ωB97M-V//r²SCAN+rVV10 predicts that the reaction Ni* + 2 F* + Sn(acac)2(g) → Ni vacancy + NiF(acac)(g) + SnF(acac)(g) at a top Ni atom (originally bonded to 5 F) on NiF2(110) (1.20 nm² cell) (remark: r2SCAN+rVV10 missed its lab check on which materials etch) has an overall reaction energy per atom removed of 4.64 eV.

BEEF-vdW on rescaled rev-vdW-DF2 geometries predicts that Hf_Cu in CuAl2(001) (θ phase, Al-terminated, site depth 1.0 Å) (remark: the same calculation in rev-vdW-DF2 missed its lab check on pure metals; a whole plane shifted sideways, so it may depend on the slab's size) has a substitution energy (Hf taken from solid Hf, Cu returned to solid Cu) of 0.62 eV.

r²SCAN + one-dimensional multiphonon theory with HSE06 coupling predicts that V_Si in 4H-silicon carbide (h configuration on the Si sublattice, M(q = 0) = 2 μ_B, M(q = -1) = 3 μ_B, with the q = 0 state metastable) (remark: may be a broken-symmetry spin state; other routes probably dominate; such values missed their lab check badly, and real capture can be far faster) has a direct multiphonon capture cross-section at 300 K (hole capture at charge -1) of 1.4e-16 cm².

r²SCAN on HSE06 geometries gives Si_i in beta-silicon nitride (charge +1, spin 1/2, about S6 symmetry, nucleus: Si with 6 N at 2.51 to 2.53 Å and 6 Si at 2.84 to 2.85 Å, part of the defect and with the most spin) (remark: the isotropic part lacks core polarization) an isotropic ²⁹Si hyperfine coupling a of 98.8 MHz and an axial ²⁹Si hyperfine coupling b (A∥ = a + 2b) of -97.5 MHz.